Simulation summary

DFT (PBEsol) predicts that Ni3Fe2Co [Amm2] has a crystal density of 9.022 g cm⁻³, a mean nearest-neighbor separation of 2.450 Å, a unit-cell edge length a of 4.025 Å, a b-axis length of 2.452 Å, a c of 12.94 Å and a mean distance between the Ni site and its first-shell neighbors of 2.578 Å.

r2SCAN meta-GGA predicts that trigonal GaAl2N2As [P3m1] has a unit-cell edge length a of 3.372 Å, a c of 16.95 Å, a crystal density of 4.510 g cm⁻³, a mean nearest-neighbor separation of 2.010 Å, a min. N–1NN distance of 1.898 Å and a longest N bond length in the first coordination shell of 2.000 Å.